{"compound": "O3Pb2Rb2", "space_group": "P42/nnm", "method": "r2SCAN+rVV10", "calculated energy band gap [eV]": 2.01}
{"compound": "AuF4Hg", "space_group": "P-1", "method": "HSE06", "calculated energy band gap [eV]": 2.49}
{"compound": "lead hafnium oxide", "space_group": "Pnma", "method": "r²SCAN", "net spin moment [μB per atom]": 0.00}
{"compound": "CoMnO4", "space_group": "C2/c", "method": "r2SCAN+U", "maximum local magnetic moment [μB]": 2.64, "saturation magnetic polarisation Js [T]": 0.00, "magnetic energy difference ΔE = E_other − EFM (lowest-energy other order) [meV per magnetic atom]": -4.5}
{"compound": "AgCoCsF6", "space_group": "P41", "method": "r²SCAN", "enthalpy of formation [eV atom⁻¹]": -2.14}
{"compound": "P5S3U4", "space_group": "I4mm", "method": "r²SCAN", "remark": "the magnetic order is undecided", "maximum local magnetic moment [μB]": 2.37, "saturation magnetic polarisation Js [T]": 0.47, "unsigned degree of spin polarisation at EF [%]": 82, "magnetic energy difference ΔE = E_other − EFM (lowest-energy other order) [meV per magnetic atom]": 0.0}
{"compound": "BiNaZn", "space_group": "P63mc", "method": "r²SCAN", "bulk modulus B0 [GPa]": 39}
{"compound": "Rb2TaAgPo4", "space_group": "Fddd", "method": "HSE06", "calculated energy band gap [eV]": 1.79}
{"compound": "CrCs2O3", "space_group": "C2/c", "method": "r2SCAN+U", "volume [Å³ per atom]": 19.5}
{"compound": "Cl4CoCs", "space_group": "I41/a", "system": "double counting: following, kelvin: 600", "method": "PBEsol+DMFT at 600 K, paramagnetic", "largest screened local moment along one axis from paramagnetic DMFT [μB]": 3.7, "maximum root-mean-square z component of the instantaneous local moment in DMFT [μB]": 3.72}
{"compound": "BaHO2V", "space_group": "P4/mmm", "method": "r²SCAN", "enthalpy of formation [eV atom⁻¹]": -2.23}
{"compound": "lutetium carbodiimide", "space_group": "R-3c", "method": "G0W0 with spin-orbit coupling", "calculated energy band gap [eV]": 6.36}